Calculated properties

Formula; Space group; Method; Net magnetic moment [μB per atom]
BaTiSe3; C222_1; r²SCAN; 0.00